{"formula": "SrCaGa2Si2", "sg": "P63/mmc", "xc": "DFT (r2SCAN)", "bare intraband plasma frequency ħω_p [eV]": 3.95, "minimum principal-axis bare plasma energy ħω_p,min [eV]": 3.32, "first (lowest) plasmon energy [eV]": 13.17, "percentage of solar radiation absorbed by an opaque slab [%]": 57, "visible light transmission (VLT) through a 10 nm film [%]": 33, "energy width ΔE of the hyperbolic window [eV]": 0.00}